When a pair made of an O-site vacancy and an O-site vacancy in hafnon (hafnium silicate) (charge -1, spin 1/2, about C1 symmetry, nucleus: Si with 3 O at 1.69 to 1.70 Å, 3.02 Å from the atom with the most spin) is calculated with PBEsol on HSE06 geometries (remark: this charge is never the stable one; the isotropic part lacks core polarization), the ²⁹Si Fermi contact term is 35.1 MHz and the b(²⁹Si) (A∥ = a + 2b) is -5.14 MHz.
We ran DD-r2SCAN on Hf-site Cu in m-hafnium oxide (μ_tot(q = +1) = 2 μB, μ_tot(q = 0) = 1 μB) (remark: the same atoms are lower as another defect; the spin is unsure) and found that its generalized coordinate change ΔQ, charge states +1/0 is 3.26 amu^½ Å and its maximum atomic displacement between charge states +1 and 0 is 0.18 Å.